Calculated properties

amorphous phase of In-Ga-Zn-O with 1:1:2 cation stoichiometry, O atom (bonded to 2 In and 2 Zn; 3.74 Å from the defect) at an O vacancy holding two H (charge 0; as two H on metals; the missing O was bonded to 3 In and 1 Zn; nearest metals In at 2.1 Å, Zn at 2.3 Å, In at 2.5 Å, In at 2.6 Å and Zn at 3.4 Å)
functional: LAK on r2SCAN geometries
remark: such values missed their lab check; a learned potential made the glass; includes a lasting rearrangement of the glass
¹⁷O NMR quadrupolar coupling parameter C_Q: -1.61 MHz

low-density a-InGaZnO4 model with ρ = 4.75 g·cm⁻³, O atom (bonded to 2 In and 1 Ga; 2.47 Å from the defect) at interstitial H (charge -1; as a hydroxyl; nearest metals Ga at 2.4 Å, Zn at 2.6 Å, In at 2.8 Å, Zn at 3.3 Å and Zn at 3.4 Å)
functional: HSE06 on r2SCAN geometries
remark: such values missed their lab check; a learned potential made the glass; metals trap two of the electrons, and in HSE06 such forms are almost never as stable as charge +1; includes a lasting rearrangement of the glass
¹⁷O NMR quadrupolar coupling parameter C_Q: 4.75 MHz

amorphous phase of In-Ga-Zn-O with 10:1:1 cation stoichiometry, O atom (bonded to 3 In; 2.68 Å from the defect) at interstitial H (charge -1; as H on metal; nearest metals In at 1.8 Å, In at 1.8 Å, In at 3.2 Å, In at 3.3 Å and In at 3.5 Å)
functional: r2SCAN
remark: such values missed their lab check; a learned potential made the glass; usually not the lowest form at this charge; includes a lasting rearrangement of the glass
¹⁷O NMR quadrupolar coupling parameter C_Q: 3.16 MHz
quadrupole asymmetry parameter η: 0.16

amorphous In-Ga-Zn oxide (In:Ga:Zn = 1:2:1), O atom (bonded to 2 In and 1 Ga; to 3 In and 1 Ga without the defect; 2.20 Å from the defect) at an O vacancy (charge +2; the missing O was bonded to 3 In; nearest metals In at 2.3 Å, In at 2.5 Å, In at 2.7 Å, Ga at 3.3 Å and Ga at 3.9 Å)
functional: r2SCAN
remark: such values missed their lab check; a learned potential made the glass
¹⁷O NMR quadrupolar coupling parameter C_Q: 5.60 MHz
quadrupole asymmetry parameter η: 0.38